{"formula": "AlY₂Si", "sg": "No. 11", "xc": "DFT-r2SCAN", "remark": "metallic, and in good metals electrons carry most of the heat", "Debye average elastic wave velocity (v_m) [km/s]": 4.08, "maximum speed of sound in any direction [km/s]": 6.74, "minimum sound velocity over all directions [km/s]": 3.27, "polycrystalline acoustic impedance [MRayl]": 25.2, "Cahill's glass limit of the phonon thermal conductivity at 300 K [W/mK]": 0.82}
{"formula": "TiSiS", "sg": "No. 129", "xc": "DFT-r2SCAN", "remark": "metallic, and in good metals electrons carry most of the heat", "Debye average elastic wave velocity (v_m) [km/s]": 5.45, "maximum speed of sound in any direction [km/s]": 8.85, "minimum sound velocity over all directions [km/s]": 4.68, "polycrystalline acoustic impedance [MRayl]": 32.8, "Cahill's glass limit of the phonon thermal conductivity at 300 K [W/mK]": 1.28}
{"formula": "Be₂CaAs₂", "sg": "No. 164", "xc": "r2SCAN+rVV10", "Debye average elastic wave velocity (v_m) [km/s]": 4.10, "maximum speed of sound in any direction [km/s]": 6.66, "minimum sound velocity over all directions [km/s]": 3.12, "polycrystalline acoustic impedance [MRayl]": 24.4, "Cahill's glass limit of the phonon thermal conductivity at 300 K [W/mK]": 0.98}
{"formula": "W₂Ta₁₄CsSi₁₆N₄₀", "sg": "No. 38", "xc": "DFT-r2SCAN", "remark": "metallic, and in good metals electrons carry most of the heat", "Debye average elastic wave velocity (v_m) [km/s]": 1.21, "maximum speed of sound in any direction [km/s]": 8.09, "minimum sound velocity over all directions [km/s]": 0.54, "polycrystalline acoustic impedance [MRayl]": 32.1, "Cahill's glass limit of the phonon thermal conductivity at 300 K [W/mK]": 0.89}
{"formula": "Sc2Zr5GeSe14", "sg": "P-1", "xc": "DFT-r2SCAN", "Debye average elastic wave velocity (v_m) [km/s]": 2.25, "maximum speed of sound in any direction [km/s]": 4.62, "minimum sound velocity over all directions [km/s]": 1.58, "polycrystalline acoustic impedance [MRayl]": 17.6, "Cahill's glass limit of the phonon thermal conductivity at 300 K [W/mK]": 0.47}
{"formula": "AsF5", "sg": "P63/mmc", "xc": "rev-vdW-DF2", "Debye average elastic wave velocity (v_m) [km/s]": 1.28, "maximum speed of sound in any direction [km/s]": 2.64, "minimum sound velocity over all directions [km/s]": 0.80, "polycrystalline acoustic impedance [MRayl]": 6.9, "Cahill's glass limit of the phonon thermal conductivity at 300 K [W/mK]": 0.41}
{"formula": "Hf₁₃AuZn₁₄O₄₂", "sg": "No. 1", "xc": "DFT-r2SCAN", "Debye average elastic wave velocity (v_m) [km/s]": 3.44, "maximum speed of sound in any direction [km/s]": 6.11, "minimum sound velocity over all directions [km/s]": 2.95, "polycrystalline acoustic impedance [MRayl]": 49.3, "Cahill's glass limit of the phonon thermal conductivity at 300 K [W/mK]": 1.12}
{"formula": "Ta₁₅CuSi₆N₂₄", "sg": "No. 189", "xc": "DFT-r2SCAN", "remark": "metallic, and in good metals electrons carry most of the heat", "Debye average elastic wave velocity (v_m) [km/s]": 3.11, "maximum speed of sound in any direction [km/s]": 7.33, "minimum sound velocity over all directions [km/s]": 1.70, "polycrystalline acoustic impedance [MRayl]": 63.3, "Cahill's glass limit of the phonon thermal conductivity at 300 K [W/mK]": 1.15}
{"formula": "AlAg₂Hf₄N₂", "sg": "No. 194", "xc": "DFT-r2SCAN", "remark": "metallic, and in good metals electrons carry most of the heat", "Debye average elastic wave velocity (v_m) [km/s]": 2.90, "maximum speed of sound in any direction [km/s]": 4.80, "minimum sound velocity over all directions [km/s]": 2.50, "polycrystalline acoustic impedance [MRayl]": 53.1, "Cahill's glass limit of the phonon thermal conductivity at 300 K [W/mK]": 0.79}
{"formula": "BaZnSi", "sg": "P-6m2", "xc": "DFT-r2SCAN", "remark": "metallic, and in good metals electrons carry most of the heat", "Debye average elastic wave velocity (v_m) [km/s]": 2.96, "maximum speed of sound in any direction [km/s]": 4.73, "minimum sound velocity over all directions [km/s]": 2.42, "polycrystalline acoustic impedance [MRayl]": 21.2, "Cahill's glass limit of the phonon thermal conductivity at 300 K [W/mK]": 0.58}
{"formula": "Ca₂LiIBr₂ClF", "sg": "No. 2", "xc": "r2SCAN+rVV10", "Debye average elastic wave velocity (v_m) [km/s]": 1.64, "maximum speed of sound in any direction [km/s]": 3.72, "minimum sound velocity over all directions [km/s]": 1.06, "polycrystalline acoustic impedance [MRayl]": 8.8, "Cahill's glass limit of the phonon thermal conductivity at 300 K [W/mK]": 0.34}
{"formula": "La2Th", "sg": "I4/mmm", "xc": "r2SCAN+rVV10", "remark": "metallic, and in good metals electrons carry most of the heat", "Debye average elastic wave velocity (v_m) [km/s]": 1.79, "maximum speed of sound in any direction [km/s]": 3.09, "minimum sound velocity over all directions [km/s]": 1.38, "polycrystalline acoustic impedance [MRayl]": 22.8, "Cahill's glass limit of the phonon thermal conductivity at 300 K [W/mK]": 0.31}